Relaxed structures from a DFT study of Ni on Ga's site at the Ga core of the perfect 60° dislocation in GaAs (F-43m)

They can include metastable forms and reference structures, such as a clean host or a free molecule. Learned potentials proposed many of the starting structures, and made any amorphous part.

The defect in the dipole's cell (As288Ga287Ni, charge -1), relaxed in r2SCAN:
576
Lattice="18.9511 -19.7375 -0.8986 22.6495 19.7375 0.508 0 0 16.0337" pbc="T T T"
As 24.952 -0.39 -0.153
Ga 27.234 0.525 -0.107
As 23.046 -3.686 0.025
Ga 18.343 -2.881 0.005
Ga 25.358 -2.837 0.043
Ga 23.196 -6.153 0.148
As 16.105 -3.756 0.089
As 20.637 -16.86 0.206
Ga 23.018 -16.025 0.204
As 23.186 -13.557 0.236
As 25.608 -10.27 0.234
Ga 20.93 -9.445 0.224
As 20.887 -6.982 0.167
As 27.963 -6.911 0.215
Ga 16.268 -6.198 0.224
As 30.336 -3.438 0.214
Ga 16.101 -16.044 0.267
As 16.266 -13.587 0.324
Ga 25.551 -12.762 0.254
Ga 18.571 -12.742 0.265
As 18.625 -10.284 0.266
Ga 27.953 -9.431 0.277
Ga 30.303 -5.983 0.284
Ga 14.06 -9.491 0.383
As 14.011 -7.065 0.388
Ga 11.647 -3.018 0.416
As 11.139 -0.643 0.387
As 11.777 -10.307 0.506
Ga 32.841 -2.721 0.499
Ga 9.476 -6.369 0.618
As 7.162 -7.045 0.719
As 9.473 -3.986 0.743
As 40.425 -0.441 0.65
Ga 35.795 0.444 0.732
As 33.326 -0.285 0.806
As 36.435 2.857 0.836
Ga 5.168 -2.857 0.873
Ga 1.193 0.44 1.038
Ga 32.053 3.917 0.997
As 32.108 6.319 1.047
Ga 34.42 7.018 0.955
As 5.702 -0.44 1.069
Ga 8.131 0.329 1.067
As 8.819 2.743 1.139
As 29.91 2.849 1.12
Ga 27.552 7.108 1.215
As 27.514 9.521 1.245
Ga 29.813 10.285 1.155
Ga 11.357 3.451 1.269
As 11.315 6.003 1.254
Ga 13.652 6.924 1.331
As 13.658 9.445 1.281
Ga 16.004 10.27 1.349
Ga 22.976 10.281 1.347
Ga 25.331 13.588 1.335
Ga 25.458 3.733 1.423
As 18.407 6.151 1.411
As 25.316 6.186 1.351
Ga 20.715 6.981 1.405
As 20.671 9.443 1.375
As 23.027 12.738 1.376
As 16.066 12.755 1.353
Ga 18.426 13.554 1.393
As 25.5 16.041 1.416
As 16.257 2.834 1.469
As 23.216 2.863 1.514
Ga 18.56 3.685 1.498
As 18.62 16.017 1.451
Ga 20.992 16.859 1.46
As 14.452 -0.543 1.551
Ga 16.684 0.385 1.676
As 21.382 -0.438 1.762
Ga 23.642 0.424 1.751
As 19.53 -3.715 2.03
Ga 21.808 -2.878 1.995
As 28.671 -0.198 1.955
As 26.665 -3.589 2.079
Ga 14.937 -2.93 2.075
Ga 19.527 -16.022 2.218
Ga 22.038 -12.726 2.24
As 22.1 -10.258 2.23
Ga 24.433 -9.433 2.228
As 17.423 -7.016 2.228
As 24.413 -6.95 2.167
Ga 19.702 -6.17 2.161
Ga 26.745 -6.087 2.194
Ga 29.035 -2.673 2.181
As 17.191 -16.884 2.254
As 19.707 -13.562 2.26
Ga 15.163 -12.741 2.341
As 29.119 -10.315 2.299
Ga 17.479 -9.463 2.274
As 31.479 -6.885 2.317
As 15.194 -10.303 2.372
Ga 12.872 -6.267 2.41
As 12.754 -3.853 2.399
Ga 10.637 -9.524 2.531
Ga 33.859 -6.121 2.451
As 34.014 -3.643 2.49
As 10.615 -7.124 2.593
Ga 36.446 -2.869 2.561
Ga 6.074 -6.208 2.75
As 36.976 -0.44 2.655
Ga 39.349 0.418 2.656
Ga 8.461 -3.096 2.79
As 6.158 -3.776 2.852
Ga 32.279 0.72 2.871
Ga 35.424 3.76 2.856
As 35.521 6.191 2.937
As 2.261 -0.414 3.042
As 33.123 3.056 2.965
Ga 28.772 3.929 3.015
As 9.047 -0.728 3.095
Ga 4.642 0.436 3.073
Ni 29.968 1.356 3.085
As 5.198 2.864 3.105
Ga 7.649 3.621 3.138
Ga 30.989 7.114 3.065
As 30.964 9.518 3.134
As 7.758 6.113 3.163
As 28.707 6.33 3.182
Ga 10.138 6.893 3.237
As 12.669 2.704 3.312
As 24.112 9.457 3.345
Ga 12.489 10.325 3.265
Ga 26.394 10.307 3.276
As 26.425 12.743 3.325
Ga 13.15 0.233 3.433
As 26.621 2.912 3.429
Ga 14.991 3.635 3.429
As 14.88 6.121 3.36
As 21.885 6.16 3.414
Ga 17.209 6.965 3.402
Ga 24.165 7.007 3.356
As 17.181 9.442 3.364
Ga 19.51 10.263 3.38
As 19.571 12.728 3.397
Ga 21.9 13.563 3.392
Ga 24.428 16.889 3.436
As 19.769 2.857 3.529
Ga 22.044 3.702 3.499
As 22.093 16.022 3.457
As 17.911 -0.445 3.728
Ga 20.175 0.411 3.725
Ga 27.114 0.47 3.745
As 24.859 -0.415 3.782
As 23.033 -3.698 4.027
Ga 18.344 -2.88 4.012
Ga 25.342 -2.851 4.03
As 16.107 -3.754 4.097
As 20.636 -16.86 4.215
Ga 23.017 -16.025 4.213
As 23.186 -13.556 4.243
As 25.61 -10.268 4.242
Ga 20.928 -9.449 4.231
As 20.881 -6.987 4.173
As 27.969 -6.907 4.222
Ga 16.271 -6.195 4.232
Ga 23.189 -6.161 4.153
As 30.375 -3.431 4.234
Ga 16.105 -16.039 4.269
As 16.268 -13.585 4.329
Ga 25.552 -12.761 4.261
Ga 18.572 -12.741 4.27
As 18.623 -10.285 4.273
Ga 27.956 -9.428 4.282
Ga 30.314 -5.979 4.296
Ga 14.068 -9.481 4.391
As 14.015 -7.058 4.396
Ga 11.646 -3.022 4.424
As 11.139 -0.646 4.394
As 11.785 -10.287 4.513
Ga 32.912 -2.733 4.501
Ga 9.474 -6.374 4.626
As 7.161 -7.054 4.729
As 40.409 -0.435 4.665
As 33.554 -0.327 4.687
Ga 35.933 0.435 4.664
As 9.471 -3.99 4.752
As 36.448 2.861 4.836
Ga 5.168 -2.857 4.882
As 29.918 3.136 5.008
Ga 32.151 3.994 4.985
Ga 34.44 7.045 4.96
As 5.704 -0.44 5.08
Ga 8.132 0.329 5.077
Ga 1.183 0.441 5.052
As 8.819 2.743 5.148
As 32.127 6.377 5.054
Ga 27.571 7.053 5.226
Ga 29.813 10.274 5.163
Ga 11.358 3.451 5.278
As 11.315 6.003 5.263
Ga 13.653 6.923 5.34
As 13.658 9.444 5.29
As 27.525 9.48 5.257
Ga 25.331 13.589 5.346
Ga 30.361 0.718 5.428
Ga 25.451 3.742 5.403
As 18.407 6.15 5.42
As 25.314 6.188 5.357
Ga 20.714 6.98 5.413
As 20.67 9.442 5.385
Ga 16.003 10.272 5.36
Ga 22.975 10.279 5.358
As 23.027 12.737 5.386
As 16.063 12.759 5.364
Ga 18.423 13.557 5.405
As 25.5 16.041 5.426
As 16.256 2.832 5.478
As 23.216 2.86 5.518
Ga 18.56 3.684 5.508
As 18.615 16.021 5.464
Ga 20.988 16.863 5.47
As 14.451 -0.545 5.56
Ga 16.682 0.384 5.684
As 21.388 -0.437 5.769
As 28.251 -0.352 5.836
Ga 23.653 0.422 5.753
As 19.529 -3.715 6.038
Ga 21.807 -2.88 6.001
As 26.61 -3.658 6.082
Ga 14.936 -2.932 6.083
Ga 28.946 -2.745 6.137
Ga 19.523 -16.025 6.227
Ga 22.033 -12.734 6.248
As 22.091 -10.269 6.237
Ga 24.422 -9.451 6.235
As 17.424 -7.015 6.236
As 24.391 -6.977 6.174
Ga 19.702 -6.171 6.169
Ga 26.718 -6.132 6.201
As 17.186 -16.886 6.261
As 19.702 -13.566 6.267
Ga 15.167 -12.74 6.348
As 29.118 -10.315 6.306
Ga 17.48 -9.463 6.283
As 31.481 -6.889 6.328
As 15.196 -10.302 6.379
Ga 12.87 -6.27 6.419
As 12.752 -3.856 6.407
Ga 10.634 -9.531 6.541
Ga 33.858 -6.121 6.467
As 34.018 -3.64 6.521
As 10.612 -7.13 6.603
Ga 36.445 -2.864 6.577
As 36.95 -0.432 6.687
Ga 39.332 0.418 6.683
Ga 32.459 0.681 6.666
Ga 6.074 -6.21 6.757
Ga 8.461 -3.097 6.799
As 6.158 -3.778 6.861
Ga 35.417 3.765 6.857
As 35.526 6.194 6.94
As 33.129 3.039 6.954
As 9.048 -0.729 7.104
As 2.26 -0.414 7.051
Ga 4.64 0.436 7.081
As 5.197 2.864 7.114
Ga 7.648 3.621 7.146
Ga 28.763 3.795 7.126
Ga 30.989 7.1 7.086
As 30.958 9.505 7.147
As 7.757 6.114 7.171
As 28.731 6.233 7.19
Ga 10.137 6.893 7.245
As 12.67 2.704 7.322
Ga 12.489 10.321 7.274
Ga 26.399 10.298 7.275
As 26.427 12.737 7.33
Ga 13.152 0.233 7.444
As 26.578 2.886 7.423
Ga 14.993 3.634 7.439
As 14.88 6.12 7.369
As 21.886 6.158 7.423
Ga 17.21 6.964 7.411
Ga 24.166 7.003 7.366
As 17.181 9.441 7.373
As 24.115 9.454 7.353
Ga 19.51 10.262 7.39
As 19.571 12.728 7.406
Ga 21.9 13.564 7.4
Ga 24.427 16.889 7.445
As 19.773 2.856 7.538
Ga 22.048 3.7 7.507
As 22.093 16.023 7.464
As 17.911 -0.447 7.736
Ga 20.174 0.409 7.732
As 24.83 -0.437 7.817
Ga 27.059 0.481 7.777
As 23.021 -3.711 8.038
Ga 18.343 -2.882 8.02
Ga 25.328 -2.872 8.042
As 16.105 -3.755 8.105
As 20.634 -16.86 8.223
Ga 23.015 -16.026 8.222
Ga 20.924 -9.454 8.24
As 20.875 -6.994 8.182
As 27.959 -6.92 8.23
Ga 16.269 -6.197 8.24
Ga 23.183 -6.173 8.162
As 30.332 -3.433 8.215
Ga 16.099 -16.042 8.276
As 16.265 -13.587 8.338
As 23.184 -13.559 8.252
Ga 25.549 -12.765 8.27
Ga 18.57 -12.745 8.279
As 18.62 -10.288 8.282
As 25.606 -10.274 8.25
Ga 27.953 -9.437 8.292
Ga 30.3 -5.984 8.297
Ga 14.066 -9.486 8.398
As 14.013 -7.062 8.405
Ga 11.647 -3.022 8.433
As 11.139 -0.647 8.404
As 11.783 -10.297 8.522
Ga 32.865 -2.723 8.508
Ga 9.475 -6.375 8.634
As 7.162 -7.055 8.737
As 40.414 -0.437 8.676
As 33.421 -0.289 8.692
Ga 35.85 0.443 8.686
As 9.473 -3.991 8.76
As 36.435 2.862 8.842
Ga 5.166 -2.858 8.89
Ga 32.132 3.948 8.996
Ga 34.438 7.033 8.967
As 5.7 -0.44 9.089
Ga 8.129 0.329 9.085
Ga 1.185 0.442 9.061
As 29.896 3.097 9.149
As 32.128 6.342 9.064
As 8.818 2.743 9.156
Ga 27.579 7.039 9.219
Ga 29.815 10.273 9.173
Ga 11.357 3.451 9.286
As 11.314 6.002 9.271
Ga 13.652 6.923 9.349
As 13.658 9.443 9.298
As 27.529 9.469 9.253
Ga 25.458 3.734 9.434
As 18.41 6.15 9.43
As 25.32 6.179 9.363
Ga 20.717 6.979 9.424
As 20.671 9.442 9.394
Ga 16.004 10.27 9.369
Ga 22.976 10.279 9.365
As 23.027 12.737 9.395
As 16.066 12.757 9.374
Ga 18.424 13.557 9.414
Ga 25.332 13.586 9.351
As 25.499 16.04 9.433
As 16.26 2.833 9.488
As 23.219 2.855 9.528
Ga 18.565 3.683 9.519
As 18.619 16.021 9.473
Ga 20.99 16.862 9.48
As 14.458 -0.543 9.57
Ga 16.691 0.385 9.697
As 21.371 -0.443 9.786
As 28.272 -0.363 9.84
Ga 23.627 0.415 9.773
As 19.526 -3.718 10.048
Ga 21.803 -2.884 10.014
As 26.61 -3.657 10.093
Ga 14.939 -2.931 10.093
Ga 30.261 0.908 10.101
Ga 19.52 -16.026 10.235
As 22.09 -10.269 10.247
Ga 24.422 -9.453 10.245
As 17.422 -7.015 10.245
As 24.391 -6.978 10.184
Ga 19.701 -6.172 10.179
Ga 26.719 -6.135 10.21
Ga 28.957 -2.771 10.157
As 17.182 -16.886 10.268
As 19.701 -13.566 10.277
Ga 22.032 -12.735 10.257
As 29.118 -10.317 10.316
Ga 17.48 -9.462 10.292
As 31.476 -6.885 10.332
Ga 15.172 -12.734 10.358
As 15.197 -10.299 10.389
Ga 12.873 -6.268 10.427
As 12.755 -3.854 10.416
Ga 33.853 -6.117 10.47
As 34.009 -3.633 10.515
Ga 10.639 -9.527 10.55
As 10.616 -7.127 10.611
Ga 36.442 -2.861 10.581
As 36.936 -0.427 10.681
Ga 39.322 0.418 10.682
Ga 6.075 -6.211 10.765
Ga 8.462 -3.098 10.806
Ga 32.559 0.723 10.798
As 6.159 -3.778 10.867
Ga 35.446 3.781 10.873
As 33.156 3.082 10.986
As 35.532 6.206 10.954
As 9.049 -0.729 11.111
As 2.253 -0.413 11.063
Ga 4.636 0.436 11.092
As 5.195 2.864 11.123
Ga 30.997 7.104 11.095
Ga 7.647 3.62 11.155
Ga 28.766 3.903 11.18
As 7.756 6.112 11.18
As 28.716 6.309 11.227
As 30.966 9.509 11.154
As 12.67 2.705 11.329
Ga 10.137 6.891 11.254
Ga 12.488 10.322 11.281
Ga 26.402 10.29 11.278
As 26.429 12.731 11.333
As 26.604 2.91 11.45
Ga 14.992 3.634 11.447
As 14.88 6.121 11.377
As 21.891 6.155 11.431
Ga 17.209 6.965 11.42
Ga 24.172 7 11.376
As 17.181 9.443 11.383
As 24.117 9.451 11.359
Ga 19.51 10.264 11.398
As 19.571 12.731 11.416
Ga 21.899 13.565 11.409
Ga 13.152 0.234 11.45
Ga 22.057 3.697 11.522
As 22.091 16.024 11.476
Ga 24.425 16.89 11.452
As 19.78 2.855 11.55
As 17.92 -0.444 11.754
As 24.834 -0.433 11.828
Ga 20.187 0.41 11.759
Ga 27.054 0.496 11.797
As 23.025 -3.707 12.049
Ga 18.346 -2.88 12.032
As 16.108 -3.753 12.115
Ga 25.334 -2.869 12.059
As 20.629 -16.862 12.232
Ga 23.013 -16.027 12.231
Ga 20.925 -9.452 12.249
As 20.877 -6.991 12.192
As 27.96 -6.919 12.24
Ga 23.184 -6.169 12.172
As 30.341 -3.435 12.232
Ga 16.105 -16.041 12.289
As 16.268 -13.585 12.349
As 23.183 -13.559 12.261
Ga 25.549 -12.765 12.279
Ga 18.571 -12.743 12.289
As 18.621 -10.287 12.292
As 25.606 -10.274 12.26
Ga 27.953 -9.436 12.301
Ga 16.271 -6.194 12.25
Ga 30.303 -5.987 12.308
Ga 14.068 -9.483 12.409
As 14.015 -7.059 12.414
Ga 11.647 -3.021 12.441
As 11.14 -0.646 12.41
As 11.785 -10.292 12.532
Ga 32.88 -2.741 12.52
Ga 9.476 -6.373 12.643
As 7.163 -7.052 12.744
As 40.385 -0.431 12.692
Ga 35.896 0.435 12.714
As 9.473 -3.989 12.768
As 33.498 -0.324 12.757
Ga 5.169 -2.857 12.896
As 36.446 2.862 12.858
Ga 32.124 3.959 13.03
Ga 34.437 7.038 12.98
As 5.705 -0.44 13.094
Ga 8.133 0.33 13.092
Ga 1.168 0.441 13.073
As 32.127 6.352 13.08
As 8.819 2.744 13.164
As 29.876 3.146 13.194
Ga 29.816 10.276 13.181
Ga 11.358 3.451 13.294
As 11.314 6.003 13.28
Ga 27.567 7.07 13.255
As 13.657 9.446 13.306
As 27.524 9.492 13.273
As 18.41 6.15 13.436
As 25.319 6.184 13.379
Ga 13.652 6.924 13.356
Ga 20.717 6.979 13.429
As 20.672 9.441 13.399
Ga 16.002 10.276 13.377
Ga 22.977 10.278 13.371
As 23.029 12.735 13.4
As 16.061 12.765 13.382
Ga 18.421 13.562 13.422
Ga 25.333 13.587 13.352
As 25.502 16.04 13.437
As 16.258 2.834 13.495
As 23.232 2.859 13.546
Ga 18.563 3.684 13.525
Ga 25.471 3.738 13.46
As 18.609 16.028 13.484
Ga 20.982 16.866 13.489
As 14.452 -0.543 13.577
Ga 16.682 0.385 13.703
As 21.414 -0.43 13.811
Ga 23.689 0.427 13.819
As 28.281 -0.347 13.862
Ga 21.814 -2.874 14.028
As 19.535 -3.71 14.058
As 26.618 -3.647 14.107
Ga 14.937 -2.93 14.101
Ga 30.259 0.942 14.107
Ga 19.52 -16.026 14.246
As 24.395 -6.971 14.193
Ga 19.706 -6.166 14.189
Ga 26.722 -6.125 14.219
Ga 28.966 -2.754 14.171
As 17.181 -16.887 14.283
As 19.702 -13.566 14.286
Ga 22.033 -12.733 14.266
As 22.092 -10.267 14.256
As 29.118 -10.315 14.326
Ga 17.483 -9.459 14.301
Ga 24.423 -9.448 14.254
As 17.427 -7.012 14.255
As 31.477 -6.885 14.343
Ga 15.173 -12.733 14.368
As 15.198 -10.297 14.398
Ga 12.873 -6.266 14.436
As 12.754 -3.852 14.425
Ga 33.853 -6.114 14.485
As 34.003 -3.63 14.543
Ga 10.64 -9.523 14.56
As 10.617 -7.124 14.621
Ga 36.432 -2.858 14.597
As 36.902 -0.423 14.742
Ga 39.304 0.419 14.715
Ga 6.075 -6.207 14.772
Ga 8.462 -3.095 14.815
Ga 32.544 0.723 14.798
As 6.159 -3.774 14.876
Ga 35.443 3.784 14.883
As 33.16 3.076 15.002
As 35.533 6.207 14.963
As 9.05 -0.727 15.119
As 2.263 -0.417 15.061
Ga 4.643 0.436 15.095
As 5.198 2.864 15.13
Ga 30.991 7.117 15.108
Ga 7.648 3.621 15.163
As 7.757 6.114 15.189
As 28.715 6.324 15.248
As 30.966 9.519 15.164
As 12.67 2.705 15.337
Ga 28.795 3.914 15.287
Ga 10.138 6.893 15.263
Ga 12.489 10.323 15.29
Ga 26.391 10.316 15.288
As 26.424 12.749 15.343
As 14.88 6.122 15.384
As 21.885 6.159 15.439
Ga 17.21 6.965 15.426
Ga 24.166 7.004 15.387
As 17.181 9.442 15.387
As 24.114 9.455 15.368
Ga 19.511 10.262 15.403
As 19.573 12.728 15.419
Ga 21.902 13.563 15.413
Ga 13.15 0.234 15.459
As 26.624 2.911 15.471
Ga 14.992 3.636 15.454
Ga 22.05 3.702 15.528
As 22.094 16.022 15.477
Ga 24.43 16.886 15.458
As 19.773 2.857 15.555
As 17.91 -0.446 15.754
Ga 20.172 0.41 15.754
